A Si atom (bonded to 2 Si at 2.31 to 2.35 Å and 1 Ge at 2.40 Å; 2.4 Å from the defect's centre; 1.7 Å into the Si0.75Ge0.25 from the Si0.75Ge0.25/SiO2 interface at the channel's upper face) at a Si vacancy with added 3 H (charge -1; 3.2 Å into the Si0.75Ge0.25 from the Si0.75Ge0.25/SiO2 interface at the channel's upper face) in a stack of HfO2/SiO2 on Si0.75Ge0.25(001) strained to Si was studied in r²SCAN ΔSCF on HSE06 geometries (remark: atoms' shifts narrowly missed their lab check; one small model of the interface; the alloy is an ordered stand-in; the frozen core made Si's shifts 12% too large in test molecules), where its core-level Si 2p binding-energy shift (relative to the same atom without the defect) equals -1.35 eV.
A Si atom (bonded to 4 O at 1.58 to 1.72 Å; 2.9 Å from the defect's centre; 1.3 Å into the amorphous SiO2 from the interface) at an O vacancy (charge +2; 2.9 Å into the amorphous SiO2 from the interface) in a stack of a-SiO$_2$-coated a-InGaZnO$_4$ (model structure 2) was studied in HSE06 ΔSCF (remark: atoms' shifts narrowly missed their lab check; one small model of the interface; includes a wider rearrangement of the stack; atoms move off their sites; the frozen core made Si's shifts 12% too large in test molecules; not converged with the cell's size), where its core-level Si 2p binding-energy shift (relative to the mean line inside the amorphous SiO2 without the defect) equals 1.29 eV.
Within r²SCAN ΔSCF, Si on the La site complexed with Sr on the La site in hexagonal lanthanum(III) oxide (charge -2, atom: Si with 3 O at 1.71 to 1.82 Å, part of the defect) (remark: such values missed their lab check; the frozen core may make Si's shifts 10 to 20% too large) is found to have a core-level Si 2p binding-energy shift (relative to Si on La's site at charge +1) of -1.78 eV, an initial-state part of the Si 2p shift (relative to Si on La's site at charge +1) of -1.19 eV and a final-state (screening) part of the Si 2p shift (relative to Si on La's site at charge +1) of -0.59 eV.
Within PBEsol ΔSCF on HSE06 geometries, a Si atom (bonded to 3 C at 1.87 to 1.88 Å and 1 Si at 2.17 Å; bonded to the added Si; 1.9 Å into the 4H-SiC from the interface) at Si on C's site (charge 0; 3.7 Å into the 4H-SiC from the interface) in a stack of heterostructure of SiO$_2$ on 4H-SiC with (11-20) substrate orientation (remark: atoms' shifts narrowly missed their lab check; one small model of the interface; the frozen core made Si's shifts 12% too large in test molecules) is found to have a core-level Si 2p binding-energy shift (relative to the same atom without the defect) of -0.64 eV, an initial-state part of the Si 2p shift (relative to the same atom without the defect) of -0.47 eV and a final-state (screening) part of the Si 2p shift (relative to the same atom without the defect) of -0.17 eV.
A Si atom (bonded to 3 O at 1.60 to 1.62 Å and 1 Si at 2.34 Å; bonded to the added O; 1.4 Å into the amorphous SiO2 from the interface) at a Si dangling bond (backed by two O and one Si) with added O (charge -1; 1.8 Å into the amorphous SiO2 from the interface) in a stack of SiO2 on Si(110) was studied in HSE06 ΔSCF (remark: atoms' shifts narrowly missed their lab check; one small model of the interface; the frozen core made Si's shifts 12% too large in test molecules), where its core-level Si 2p binding-energy shift (relative to the same atom without the defect) equals 0.33 eV.
A Si atom (bonded to 1 F at 1.60 Å, 1 O at 1.64 Å and 2 Si at 2.35 Å; bonded to the added F; 0.5 Å into the Si from the Si/SiO2 interface at the channel's lower face) at a Si dangling bond (backed by two Si and one O) with added F (charge 0; 0.2 Å into the amorphous SiO2 from the Si/SiO2 interface at the channel's lower face) in a stack of HfO2/nitrided SiO2 on Si(001) was studied in HSE06 ΔSCF (remark: atoms' shifts narrowly missed their lab check; one small model of the interface; the frozen core made Si's shifts 12% too large in test molecules), where its core-level Si 2p binding-energy shift (relative to the mean line inside the Si without the defect) equals 2.08 eV.
Hf on the Si site complexed with antisite Si on the N sublattice in beta-trisilicon tetranitride (P6$_3$/m, #176) (charge +3, on the N site with 3 Si at 1.73 to 1.74 Å, atom: Si with 3 N at 1.72 to 1.81 Å, 1.7 Å from the defect) was studied in r²SCAN ΔSCF (remark: such values missed their lab check; the frozen core may make Si's shifts 10 to 20% too large), where its core-level Si 2p binding-energy shift (relative to the perfect crystal) equals 0.16 eV, its initial-state part of the Si 2p shift (relative to the perfect crystal) equals 0.68 eV and its final-state (screening) part of the Si 2p shift (relative to the perfect crystal) equals -0.52 eV.
Within HSE06 ΔSCF on r²SCAN geometries, Sc on the Si site complexed with antisite Si on the C sublattice in 4H-carborundum (4H polytype, charge +1, on the Si site with 4 C at 1.88 to 1.89 Å and the C site with 4 Si at 1.88 to 1.90 Å, atom: Si with 2 C at 2.02 to 2.46 Å, 3 Si at 2.10 to 2.22 Å and 1 Sc at 2.58 Å, part of the defect) (remark: such values missed their lab check; the frozen core may make Si's shifts 10 to 20% too large) is found to have a core-level Si 2p binding-energy shift (relative to the mean over Si's sites in the perfect crystal) of -0.31 eV.
Within r²SCAN ΔSCF on HSE06 geometries, a Si atom (bonded to 3 Si at 2.35 Å and 1 Ge at 2.39 Å; 2.4 Å from the defect's centre; 7.6 Å into the Si0.75Ge0.25 from the other interface) at interstitial H (charge -1; 7.8 Å into the Si0.75Ge0.25 from the interface) in a stack of pseudomorphic Si$_{0.75}$Ge$_{0.25}$/Si(001) (remark: atoms' shifts narrowly missed their lab check; one small model of the interface; the frozen core made Si's shifts 12% too large in test molecules) is found to have a core-level Si 2p binding-energy shift (relative to the mean line inside the Si0.75Ge0.25 without the defect) of -0.32 eV.